Calculated properties

a free-standing (110) film of 6 cation layers cut from tetragonal (P42/nmc) Hf0.5Zr0.5O2, indexed on a 3.6 × 3.6 × 5.2 Å cell, Hf and Zr in alternate planes, at +3% biaxial strain, bare, held to its symmetry
functional: r2SCAN+rVV10
remark: the same calculation in HSE06 missed its lab check; keeps its phase only while its symmetry is held; the k-mesh can miss a band edge
mean bulk-based ionization potential (IP) of the top and bottom surfaces: 7.88 eV

a free-standing (100) film of 6 cation layers cut from polar orthorhombic (Pca21) HfO2, polar axis c, with 1 NH3 taken up on each face per 25 Å² cell
functional: one-shot HSE06 on r2SCAN+rVV10 orbitals and geometries
remark: this method missed its lab check; sensitive to the arrangement of H; the k-mesh can miss a band edge
depth of the bulk valence band maximum below the higher of the two surface vacuum levels: 7.49 eV
ionization energy from the bulk VBM at the surface with the lower vacuum level: 6.27 eV